Calculated properties

| Crystal | Symmetry | Case | Method | Work function [eV] |
|---|---|---|---|---|
| tetragonal SrNi2Si2N (100) surface | I4/mmm | d_slab = 5.7 Å | r2SCAN | 3.66 |
| tetragonal Ir3Zn (100) surface | I4/mmm | d_slab = 9.6 Å | r2SCAN | 5.35 |
| monoclinic Nb2VC2 (001) surface | C2/m | d_slab = 11.0 Å | v2-sregTM | 3.39 |
| rhombohedral SrPtAl2 (11-20) surface | R-3m | d_slab = 10.8 Å | PBEsol | 3.77 |